Computed values

We ran HSE on vanadium incorporated on the Si sublattice complexed with a C vacancy defect in 4H-SiC [P63mc] (on the hexagonal site of C and the hexagonal site of Si, net spin 0 μB at charge -1 and 1 μB at charge -2, in a metastable form at charge -2) (remark: such values missed their lab check) and found that its relaxation energy (charge -1, from the geometry of charge -2) is 0.31 eV, its Huang Rhys factor (charge -1, from the geometry of charge -2) is 4.6, its effective phonon energy (charge -1, along the -1/-2 configuration coordinate) is 57 meV, its relaxation energy (charge -2, from the geometry of charge -1) is 0.30 eV, its Huang Rhys factor (charge -2, from the geometry of charge -1) is 4.5 and its effective phonon energy (charge -2, along the -1/-2 configuration coordinate) is 55 meV.

We ran HISS on a Mg–H defect pair (Mg_Al–H_i) in 2H-AlN (net spin 1 μB at charge -1 and 0 μB at charge -2) (remark: one charge is never the lowest (negative U); the pair isn't bound at some charges; such values missed their lab check) and found that its relaxation energy (charge -1, from the geometry of charge -2) is 1.39 eV, its Huang Rhys factor (charge -1, from the geometry of charge -2) is 20, its effective phonon energy (charge -1, along the -1/-2 configuration coordinate) is 66 meV, its relaxation energy (charge -2, from the geometry of charge -1) is 1.70 eV, its Huang Rhys factor (charge -2, from the geometry of charge -1) is 21 and its effective phonon energy (charge -2, along the -1/-2 configuration coordinate) is 76 meV.